First-principles data

compound; symmetry; system; method; remark; hole effective mass (harmonic mean over directions) [m0]
ordered Sn0.25Ge0.25Si0.5O2; Pmmm; +1% [010] uniaxial strain; AM05; -; 1.350
O8SnTi3; C2/m; -; GFN1-xTB (tight binding); -; 0.863
HfSi5C6; P3m1; -; GFN1-xTB (tight binding); doubtful; 1.824
KTlAl2H8; Cmmm; -; vdW-DF-cx; doubtful; 0.666
Cd3Zn3SSe5; P3m1; -; GGA-PBE; -; 0.282
Zr2HfO6; P-3m1; -; r²SCAN; -; 0.711
BaHf4O12PbSr2; I4/mmm; biaxially strained by +0.5% in the (001) plane; GGA-PBEsol; doubtful; 1.280
B3Ba3F3HgMg2O9; R3; -; GGA-PBE; -; 2.761